Calculated properties

* Ag1 Co1 Cu1 [C2/m]: DFT-HSE06 density of states within about 0.4 eV of the Fermi energy 0.269 states/eV per atom, spin polarization ratio near the Fermi energy -31.73 %, maximum local spin moment 2.124 μ_B